Calculated properties

formula	system	theory	remark	result
In-Ga-O in the amorphous phase (In:Ga at. ratio 2:1)	In atom (bonded to 5 O; to 6 O without the defect; 2.75 Å from the defect) at interstitial H (charge -1; as a hydroxyl; nearest metals Ga at 2.4 Å, In at 2.5 Å, In at 2.7 Å, In at 2.7 Å and In at 2.8 Å)	LAK on r2SCAN geometries	such values missed their lab check, which had only other elements; a learned potential made the glass; metals trap two of the electrons, and in HSE06 such forms are almost never as stable as charge +1	¹¹⁵In NMR quadrupolar coupling parameter C_Q 189 MHz
Ga-Zn-O in the amorphous phase (Ga:Zn at. ratio 5:1)	O atom (neighbours Ga at 1.83 Å (which has 4 O), Ga at 1.87 Å (4 O), Ga at 1.89 Å (5 O)), quenched structure 8, no defects, broadening of 1 eV, energy axis shifted so the ZnO peak matches experiment	r2SCAN with half a core hole	not checked against measurements; a learned potential made the glass	X-ray absorption cross-section σ at O K-edge peak 1 of 2 1.48 Mb; σ_peak (O K-edge, 2nd of 2 peaks) 0.44 Mb